harmonic transition-state theory on optB88-vdW//rev-vdW-DF2 run on elementary step MoO2Cl2* → MoO2Cl* + Cl* on Si-covered Mo(110) with 10.7 preadsorbed Si atoms per nm², simulation cell of 1.12 nm² in the surface plane (remark: the same calculation in rev-vdW-DF2 missed its lab check on clean surfaces' barriers; an adsorbed state may be short-lived; may be too fast, as any rise to the separated fragments isn't counted) finished: log10 of the forward rate constant in s⁻¹ (200 °C) = 9.8, log10 of the forward rate constant in s⁻¹ (300 °C) = 10.3, log10 of the forward rate constant in s⁻¹ (400 °C) = 10.7
harmonic transition-state theory on rev-vdW-DF2 run on the reaction SiN* → N* + Si* on Ru(0001) (remark: this method missed its lab check on barriers) finished: log10 of the forward rate constant in s⁻¹ (200 °C) = 9.0, log10 of the forward rate constant in s⁻¹ (300 °C) = 9.6, log10 of the forward rate constant in s⁻¹ (400 °C) = 10.1, log10 of the backward rate constant in s⁻¹ (300 °C, per site at unit coverages) = 5.3